PET-OMat-S (machine-learned potential) run on HgMgTe4Zn2 [P-4m2], uniaxially strained by -2.25% along [100] finished: elastic strain energy = 2.366 meV/atom, uniaxial stress (+ tensile, − compressive) = -1.063 GPa
DFT (PBEsol) run on Ag2AuCuIn12 [Pmm2], (100)-plane biaxial strain: -0.8% (remark: doubtful) finished: elastic strain energy = 0.720 meV/atom
non-SCC DFTB (tight binding) run on α-quartz O2Si, (0001)-plane biaxial strain: +1% finished: elastic strain energy = 0.586 meV/atom, mean in-plane stress σ_∥ (positive = tensile) = 0.739 GPa
DFT (PBE) run on LiNaNbO6Ta [R3], (10-10) biaxial strain, ε_∥ = +2%, ε_⊥ = 0 finished: elastic strain energy = 6.073 meV/atom, mean in-plane stress σ_∥ (positive = tensile) = 4.235 GPa
MACE-MPA-0 (machine-learned potential) run on SnSiO4 [I41md], +1% uniaxial strain along [001], other dimensions held finished: elastic strain energy = 1.712 meV/atom, uniaxial stress (+ tensile, − compressive) = 5.241 GPa
PET-OMat-S (machine-learned potential) run on Se3TeW2, two-dimensional crystal, in-plane uniaxial ε = +3%, ⊥ shortest lattice translation, other dimensions kept constant finished: elastic strain energy = 8.998 meV/atom, uniaxial membrane stress (negative in compression) = 2.844 N/m
rigid-ion Morse (force field) run on anatase-type O2Sn, uniaxially strained by +2% along [001] finished: elastic strain energy = 2.485 meV/atom, uniaxial stress (+ tensile, − compressive) = 2.974 GPa
DFT (PBE) run on GaAlN2 [P3m1], -2% biaxial strain in the (0001) plane finished: elastic strain energy = 12.42 meV/atom, mean in-plane stress σ_∥ (positive = tensile) = -9.173 GPa
Stillinger-Weber (force field) run on wurtzite CdS [P63mc], [11-20] axis strained by -2.4%, remaining dimensions unchanged finished: elastic strain energy = 5.518 meV/atom, uniaxial stress (+ tensile, − compressive) = -3.078 GPa
MACE-MPA-0 (machine-learned potential) run on Ba2O6TaTi [P4/mmm], (100)-plane biaxial strain: +2.4% finished: elastic strain energy = 12.61 meV/atom, mean in-plane stress σ_∥ (positive = tensile) = 5.861 GPa
DFT (PBE) run on PbBaZr2O6 [P4/mmm], +2% uniaxial strain along [100], other dimensions held finished: elastic strain energy = 5.194 meV/atom, uniaxial stress (+ tensile, − compressive) = 5.327 GPa
PET-OMAD-S (machine-learned potential) run on Ge3SiO8 [P2/m], +0.8% biaxial strain in the (010) plane finished: elastic strain energy = 1.404 meV/atom, mean in-plane stress σ_∥ (positive = tensile) = 3.009 GPa
PET-OMAD-S (machine-learned potential) run on Fe2GeS2Se [Pc], uniaxially strained by -0.8% along [001] finished: elastic strain energy = 0.665 meV/atom, uniaxial stress (+ tensile, − compressive) = -1.986 GPa
DFT (LDA) run on CuCl2 [Pnnm], -1% biaxial strain in the (010) plane (remark: doubtful) finished: elastic strain energy = 0.594 meV/atom, mean in-plane stress σ_∥ (positive = tensile) = -0.685 GPa
EAM (force field) run on fcc Au, (001)-plane biaxial strain: +1.6% finished: elastic strain energy = 1.610 meV/atom, mean in-plane stress σ_∥ (positive = tensile) = 0.714 GPa
PET-MAD-S 1.6 (machine-learned potential) run on S2W, two-dimensional crystal, in-plane ε_xx = ε_yy = +0.75% finished: elastic strain energy = 2.094 meV/atom, mean in-plane stress (σ_xx + σ_yy)/2 (negative in compression) = 1.505 N/m
DFT (PBEsol) run on GeSi [P3m1], uniaxially strained by +3.6% along [11-20] finished: elastic strain energy = 11.58 meV/atom, uniaxial stress (+ tensile, − compressive) = 4.579 GPa
rigid-ion Morse (force field) run on karrooite (MgTi2O5) [Cmcm], +1% biaxial strain in the (001) plane finished: elastic strain energy = 2.443 meV/atom, mean in-plane stress σ_∥ (positive = tensile) = 3.311 GPa
DFT (PBE) run on HfO4Zr [Cmmm], uniaxially strained by +3% along [001] finished: elastic strain energy = 12.11 meV/atom, uniaxial stress (+ tensile, − compressive) = 10.03 GPa
optB88-vdW run on AuCuSn8 [C222], uniaxially strained by +2% along [100] finished: elastic strain energy = 1.879 meV/atom, uniaxial stress (+ tensile, − compressive) = 0.817 GPa
DFT (LDA) run on CuGa5Se8 [P-42m], [110] axis strained by -3.6%, remaining dimensions unchanged finished: elastic strain energy = 10.47 meV/atom, uniaxial stress (+ tensile, − compressive) = -4.308 GPa
PET-MAD-S 1.6 (machine-learned potential) run on YSc4N5 [R-3m], -0.8% biaxial strain in the (10-10) plane finished: elastic strain energy = 2.105 meV/atom, mean in-plane stress σ_∥ (positive = tensile) = -3.608 GPa
MACE-MPA-0 (machine-learned potential) run on LiBaP [P-62m], +1.6% biaxial strain in the (0001) plane finished: elastic strain energy = 2.458 meV/atom, mean in-plane stress σ_∥ (positive = tensile) = 0.928 GPa
GFN1-xTB (tight binding) run on N5Ti4Zr [Immm], (001)-plane biaxial strain: -1% finished: elastic strain energy = 2.185 meV/atom, mean in-plane stress σ_∥ (positive = tensile) = -4.574 GPa
DFT (PBE) run on HgTe2Zn [R3m], (0001)-plane biaxial strain: +1.2% finished: elastic strain energy = 2.096 meV/atom, mean in-plane stress σ_∥ (positive = tensile) = 0.824 GPa
EDIP (force field) run on 2H-CSi [P63mc], (0001)-plane biaxial strain: +1.5% finished: elastic strain energy = 7.241 meV/atom, mean in-plane stress σ_∥ (positive = tensile) = 7.327 GPa
DFT (PBEsol) run on O4SiTi [Cmmm], uniaxially strained by +1.5% along [001] finished: elastic strain energy = 2.723 meV/atom, uniaxial stress (+ tensile, − compressive) = 6.528 GPa
PET-OMAD-S (machine-learned potential) run on BNi4Y [P6/mmm], (10-10)-plane biaxial strain: +1.2% finished: elastic strain energy = 3.208 meV/atom, mean in-plane stress σ_∥ (positive = tensile) = 3.495 GPa
PW91 run on Cu2LiNaSe2 [P4mm], uniaxially strained by +1.5% along [001] finished: elastic strain energy = 0.153 meV/atom, uniaxial stress (+ tensile, − compressive) = 0.237 GPa
PET-OMat-S+D3(BJ) (machine-learned potential) run on AsSSbTe2, two-dimensional crystal, in-plane ε_xx = ε_yy = +3.2% finished: elastic strain energy = 12.45 meV/atom, mean in-plane stress (σ_xx + σ_yy)/2 (negative in compression) = 2.179 N/m
DFT (PBEsol) run on Al2Ga2PSb3 [P3m1], (0001)-plane biaxial strain: +3% finished: elastic strain energy = 17.76 meV/atom, mean in-plane stress σ_∥ (positive = tensile) = 3.489 GPa
DFT (PBE) run on PtSiTi [Pnma], (001)-plane biaxial strain: -0.8% finished: elastic strain energy = 1.994 meV/atom, mean in-plane stress σ_∥ (positive = tensile) = -2.699 GPa